{"compound": "Ba₂AgBi", "space_group": "#225", "method": "r2SCAN+rVV10", "D_calc [g/cm^3]": 6.74, "energy relative to competing phases [meV atom⁻¹]": 48, "cohesion energy [eV atom⁻¹]": 3.32}
{"compound": "Sr₄MnFeN₄", "space_group": "#8", "method": "r²SCAN", "D_calc [g/cm^3]": 4.71, "energy relative to competing phases [meV atom⁻¹]": 40, "cohesion energy [eV atom⁻¹]": 4.19}
{"compound": "hexagonal YPdAl", "space_group": "#189", "method": "GGA-PBEsol", "D_calc [g/cm^3]": 6.35, "density of states at the Fermi energy [per eV per atom]": 0.72}
{"compound": "manganosite (MnO)", "method": "PBE+U", "D_calc [g/cm^3]": 5.14, "experimental value": "density = 5.36 g/cm³ (manganosite, specific gravity of mineral)"}
{"compound": "BaCrI₄", "space_group": "#109", "method": "GGA-PBE", "D_calc [g/cm^3]": 4.12, "energy relative to competing phases [meV atom⁻¹]": 127, "cohesion energy [eV atom⁻¹]": 2.86}
{"compound": "Tl₂PdSnS₄", "space_group": "#140", "method": "r2SCAN+rVV10", "D_calc [g/cm^3]": 6.47, "cohesion energy [eV atom⁻¹]": 3.59}
{"compound": "Rb2CoPdCl6", "space_group": "P-3m1", "method": "r2SCAN+U+rVV10", "D_calc [g/cm^3]": 3.74, "energy relative to competing phases [meV atom⁻¹]": 6}
{"compound": "Ag₃SrTa₃O₁₀", "space_group": "#42", "method": "r²SCAN", "D_calc [g/cm^3]": 7.87, "energy relative to competing phases [meV atom⁻¹]": 32, "cohesion energy [eV atom⁻¹]": 6.08}
{"compound": "GdMoO₄", "space_group": "#13", "method": "GGA-PBE", "D_calc [g/cm^3]": 6.91, "energy relative to competing phases [meV atom⁻¹]": 52, "cohesion energy [eV atom⁻¹]": 6.37, "density of states at the Fermi energy [per eV per atom]": 0.44}
{"compound": "NbBeB", "space_group": "#194", "method": "GGA-PBEsol", "D_calc [g/cm^3]": 6.30, "density of states at the Fermi energy [per eV per atom]": 0.13}
{"compound": "ZrTi₂Ni₉", "space_group": "#166", "method": "r²SCAN", "D_calc [g/cm^3]": 8.34, "energy relative to competing phases [meV atom⁻¹]": 21, "cohesion energy [eV atom⁻¹]": 5.18, "density of states at the Fermi energy [per eV per atom]": 0.23}
{"compound": "Na₂LiIn₂Bi₃", "space_group": "#63", "method": "r2SCAN+rVV10", "D_calc [g/cm^3]": 6.28, "cohesion energy [eV atom⁻¹]": 2.42, "density of states at the Fermi energy [per eV per atom]": 0.061}
{"compound": "LiAg₂RhF₆", "space_group": "#148", "method": "r²SCAN", "D_calc [g/cm^3]": 6.04, "cohesion energy [eV atom⁻¹]": 3.67}
{"compound": "MnMo2O7", "space_group": "R-3", "method": "r²SCAN", "D_calc [g/cm^3]": 3.10, "energy relative to competing phases [meV atom⁻¹]": 30, "cohesion energy [eV atom⁻¹]": 5.53}
{"compound": "CoFe₂Se₄", "space_group": "#50", "method": "r²SCAN", "D_calc [g/cm^3]": 4.75, "cohesion energy [eV atom⁻¹]": 3.80}
{"compound": "NiO", "space_group": "P63/mmc", "method": "r2SCAN+U", "D_calc [g/cm^3]": 6.74, "energy relative to competing phases [meV atom⁻¹]": 41, "experimental value": "NiO (Fm-3m): density = 6.8 g/cm³ (theoretical density)"}
{"compound": "TeF₄", "space_group": "#19", "method": "r2SCAN+rVV10", "D_calc [g/cm^3]": 4.32, "energy relative to competing phases [meV atom⁻¹]": 31, "cohesion energy [eV atom⁻¹]": 3.45, "experimental value": "density = 4.21 g/cm³ (orthorhombic, single crystal, from lattice constants, X-ray diffraction)"}
{"compound": "YMnTl", "space_group": "P-62m", "method": "r²SCAN", "D_calc [g/cm^3]": 8.10, "energy relative to competing phases [meV atom⁻¹]": 37, "cohesion energy [eV atom⁻¹]": 3.44, "density of states at the Fermi energy [per eV per atom]": 0.19}
{"compound": "KBa₂Cu₃As₃", "space_group": "#189", "method": "GGA-PBE", "D_calc [g/cm^3]": 5.32, "energy relative to competing phases [meV atom⁻¹]": 6, "cohesion energy [eV atom⁻¹]": 3.29, "density of states at the Fermi energy [per eV per atom]": 0.21}
{"compound": "Ti₆RhGa", "space_group": "#200", "method": "GGA-PBE", "D_calc [g/cm^3]": 5.94, "cohesion energy [eV atom⁻¹]": 5.36, "density of states at the Fermi energy [per eV per atom]": 1.67}
{"compound": "ScPt₂Al", "space_group": "#62", "method": "r²SCAN", "D_calc [g/cm^3]": 12.07, "energy relative to competing phases [meV atom⁻¹]": 66, "cohesion energy [eV atom⁻¹]": 5.94, "density of states at the Fermi energy [per eV per atom]": 0.38}
{"compound": "MgBe₂P₂", "space_group": "#164", "method": "r²SCAN", "D_calc [g/cm^3]": 2.43, "energy relative to competing phases [meV atom⁻¹]": -81, "cohesion energy [eV atom⁻¹]": 3.79}
{"compound": "ordered Cs₀.₂Rb₀.₄K₀.₄Br", "space_group": "#12", "method": "r2SCAN+rVV10", "D_calc [g/cm^3]": 2.96, "energy relative to competing phases [meV atom⁻¹]": 68, "cohesion energy [eV atom⁻¹]": 3.10}
{"compound": "LaFe4Al3O12", "space_group": "P1", "method": "r2SCAN+U", "D_calc [g/cm^3]": 5.38, "energy relative to competing phases [meV atom⁻¹]": 82}